Calculated properties

Formula; Case; Theory; Remark; C_Q (e²qQ/h) of ⁷¹Ga [MHz]
amorphous InGaZnO4 of low density (5.24 g/cm³); Ga atom (bonded to 4 O at 1.80 to 1.92 Å), defect-free, quenched sample 6; HSE06 on r2SCAN geometries; "such values missed their lab check; a learned potential made the glass"; 28.0
a-GaZnO (Ga:Zn = 1:1); "Ga atom (bonded to 4 O; 3.64 Å from the defect) at an O vacancy holding one H (charge -1; as H on metal; the missing O was bonded to 2 Ga and 2 Zn; nearest metals Ga at 1.3 Å, Zn at 1.8 Å, Zn at 2.1 Å, Zn at 3.2 Å and Zn at 3.4 Å)"; LAK on r2SCAN geometries; "such values missed their lab check; a learned potential made the glass; metals trap two of the electrons, and in HSE06 such forms are almost never as stable as charge +1"; -17.1